Calculations on ScHf3N4 [Pm-3m] with r²SCAN+D3(BJ) yield a DOS within ~0.4 eV of E$_F$ of 0.266 states/eV per atom. Calculations on the point defect Va$_{\mathrm{W}}$[0] in ordered Zr$_{0.5}$Ti$_{0.5}$WSi$_4$ [C222] (24-atom cell) with DFT-PBEsol yield a DOS within ~0.4 eV of E$_F$ of 0.306 states/eV per atom. With DFT (LDA), we obtain for the point defect Pb$_{\mathrm{Si}}$ in titanium disilicide [P3$_2$12] (1 in 18) a DOS within ~0.4 eV of E$_F$ of 0.445 states/eV per atom. Calculations on the point defect Fe$_{\mathrm{Al}}$ (next to 8 Al and 4 Ti) in Ti$_2$AgAl$_5$ intermetallic [P4/mmm] (1 in 20) with DFT-r2SCAN yield a DOS within ~0.4 eV of E$_F$ of 0.422 states/eV per atom, a spin polarization near the Fermi level of -2.76 %, a total spin moment m$_s$ of the cell of 2.21 μB and a maximum local spin moment of 2.651 μB. Calculations on the point defect Ca$_{\mathrm{Zn}}$[0] in Ca$_2$Pt$_4$ZnSi$_3$ (calcium platinum zinc silicide) [P$\bar{4}$m2] (40-atom cell) with DFT-HSE06 yield a DOS within ~0.4 eV of E$_F$ of 0.415 states/eV per atom. Calculations on MnCoO$_4$ (manganese cobalt oxide) [Imma] with DFT-r2SCAN yield a DOS within ~0.4 eV of E$_F$ of 0.216 states/eV per atom, a spin polarization near the Fermi level of -90.77 % and a maximum local spin moment of 2.649 μB. With DFT-r2SCAN, we obtain for Au7Al5 [C2/m] a DOS within ~0.4 eV of E$_F$ of 0.261 states/eV per atom. Calculations on the point defect Va$_{\mathrm{Nb}}$[0] (site 1 of 2) in niobium gallium carbide [R3m] (28-atom cell) with DFT-r2SCAN yield a DOS within ~0.4 eV of E$_F$ of 0.341 states/eV per atom. Calculations on the point defect O$_{\mathrm{i}}$[0] in SrScPd$_2$Al intermetallic [I$\bar{4}$m2] (25-atom cell) with DFT-HSE06 yield a DOS within ~0.4 eV of E$_F$ of 0.488 states/eV per atom. With DFT-r2SCAN, we obtain for the point defect N$_{\mathrm{i}}$[0] in AgZn$_5$Ga$_4$ intermetallic [R$\bar{3}$m] (40-atom cell) a DOS within ~0.4 eV of E$_F$ of 0.275 states/eV per atom. With DFT (LDA), we obtain for Rb$_2$NbI$_6$ (rubidium niobium iodide) [Fm$\bar{3}$m] a DOS within ~0.4 eV of E$_F$ of 0.647 states/eV per atom. Calculations on Ti$_2$ZrMoSe$_8$ (titanium zirconium molybdenum selenide) [C2/m] with r²SCAN+rVV10 yield a DOS within ~0.4 eV of E$_F$ of 0.310 states/eV per atom and a maximum local spin moment of 1.581 μB.